[HSE06 on r²SCAN geometries] amorphous In-Zn oxide (In:Zn = 1:2), In atom (neighbours O at 2.10, 2.10, 2.12, 2.23 and 2.24 Å; nearest metal Zn at 2.98 Å; 2.97 Å from the defect) at an O vacancy (charge +2; the missing O was bonded to 2 In and 2 Zn; nearest metals Zn at 2.2 Å, Zn at 2.7 Å, In at 2.8 Å, In at 3.0 Å and Zn at 3.1 Å) (remark: such values missed their lab check, which had only other elements; a learned potential made the glass): ¹¹⁵In nuclear quadrupole coupling constant (C_Q) = 332 MHz, asymmetry parameter of the nuclear quadrupole interaction = 0.66
[LAK on r²SCAN geometries] a-InGaZnO (In:Ga:Zn = 1:4:1), O atom (bonded to 3 Ga and 1 Zn; 2.86 Å from the defect) at interstitial H (charge +1; as a hydroxyl; nearest metals Ga at 2.5 Å, Ga at 2.5 Å, Ga at 2.8 Å, Ga at 2.8 Å and In at 3.0 Å) (remark: such values missed their lab check; a learned potential made the glass): ¹⁷O quadrupole coupling constant (C_Q) = 1.12 MHz
[HSE06] HfO₂ on Si(001) with a nitrided SiO₂ interfacial layer, Hf atom (bonded to 5 O at 2.09 to 2.49 Å and 2 N at 2.18 to 2.19 Å; 0.1 Å into the amorphous SiO2 from the SiO2/HfO2 interface nearest the channel's upper face) in a stack (remark: one small model of the interface): ground-state intrinsic atomic orbital (IAO) charge on the hafnium atom = 1.59 e
[LAK on r²SCAN geometries] a-InGaZnO (In:Ga:Zn = 1:1:4), O atom (neighbours Ga at 1.83 Å (which has 4 O), Zn at 1.99 Å (4 O), In at 2.08 Å (3 O); 3.24 Å from the defect) at an O vacancy holding one H (charge 0; as H on metal; the missing O was bonded to 1 Ga and 2 Zn; nearest metals Ga at 1.9 Å, Zn at 2.0 Å, Zn at 2.3 Å, In at 2.8 Å and Zn at 3.5 Å) (remark: a learned potential made the glass; it may ionize in a larger cell; this form is never the stable one in HSE06): s-orbital spin population in the atom's PAW sphere = 0.008 electrons, p-projected spin density integrated over the atomic PAW sphere = 0.064 electrons
[r2SCAN] zinc-blende boron arsenide, Cr at the B position (Cr_B), net magnetization 2 μB (q = +1), 3 μB (q = 0) (remark: may be a broken-symmetry spin state; this method missed its lab check): (0/+) CTL above the VBM = 0.30 eV, (0/+) CTL below the CBM = 1.08 eV
[HSE06 on r²SCAN geometries] amorphous oxide of In and Zn in the atomic ratio 1:5, O atom (bonded to 4 Zn; 3.11 Å from the defect) at interstitial H (charge -1; as a hydroxyl; nearest metals Zn at 2.4 Å, Zn at 2.5 Å, Zn at 2.7 Å, Zn at 2.8 Å and Zn at 2.8 Å) (remark: such values missed their lab check; a learned potential made the glass; it may ionize in a larger cell; metals trap two of the electrons, and in HSE06 such forms are almost never as stable as charge +1): ¹⁷O quadrupole coupling constant (C_Q) = -2.58 MHz
[DD-r²SCAN] gallium nitride (GaN), In-vacancy pair (In_Ga–V_Ga), total magnetic moment 2 μB for q = -1 and 1 μB for q = -2, metastable configuration at q = -2 (remark: such barriers missed their lab check, and real ones can be far lower): Marcus activation energy for electron capture by the defect in charge state -1 = 0.35 eV, Marcus barrier for hole capture in charge state -2 = 0.99 eV
[optB86b-vdW on r²SCAN geometries] CoSi2 (Fm-3m), dissolved Zn, rich limits set by the pure elements or spontaneous vacancies, ignoring other compounds (remark: not checked against measurements): equilibrium interstitial diffusion activation energy Q in the Co-rich limit, measured from its lowest-energy site = 3.71 eV, equilibrium interstitial diffusion activation energy Q in the Si-rich limit, measured from its lowest-energy site = 3.35 eV